Formula	System	Theory	Remark	Internuclear distance of the cobalt-hydrogen bond [angstrom]	Shortest Co–Co bond length [angstrom]	Longest Co-Co bond distance [angstrom]	Cobalt–phosphorus bond distance to the adsorbate [angstrom]
clean (0001) surface of cobalt	surface Co atom (bonded to H and 9 Co, and to P of the adsorbate; 0.1 Å above the adsorbate-free surface's top heavy atom) beside intact adsorbed PH3, coverage 1.19 per nm²	r2SCAN+rVV10	at best metastable, as a reacted form is lower	1.60	2.43	2.55	2.20